DFT results

[SG4] YSc2Al6 in P6/mmm, hexagonal, (10-10) slab, 6.7 Å film (remark: doubtful): DOS within ~0.2 eV of EF = 0.698 states/eV per atom
[GGA-PBEsol] LuSn2 in Cmcm, orthorhombic, (001) slab, 8.5 Å film: DOS within ~0.2 eV of EF = 0.516 states/eV per atom
[GGA-PBEsol] TiCo2Al3 in P4/mmm, tetragonal: DOS within ~0.2 eV of EF = 0.520 states/eV per atom, polycrystalline shear modulus in the Voigt-Reuss-Hill approximation = 100.6 GPa, VRH-averaged elastic modulus E = 249.1 GPa, C11 = 282.5 GPa, C12 = 86.22 GPa, C13 = 121.6 GPa
[LDA] BaPdZnAl in R3m, rhombohedral, (11-20) slab, 4.4 Å film: DOS within ~0.2 eV of EF = 0.753 states/eV per atom
[vdW-DF3-opt2] Nb3S4 in P-3m1, trigonal, 2D sheet, 1 layer: DOS within ~0.2 eV of EF = 0.279 states/eV per atom
[GGA-PBEsol] D03 Ta3W, (110) slab, 9.2 Å film: DOS within ~0.2 eV of EF = 0.996 states/eV per atom
[r²SCAN] BaMgZn2Ga2 in P-3m1, trigonal, (11-20) slab, 6.6 Å film: DOS within ~0.2 eV of EF = 0.327 states/eV per atom
[r²SCAN] AgIn5 in Cmmm, orthorhombic: DOS within ~0.2 eV of EF = 0.401 states/eV per atom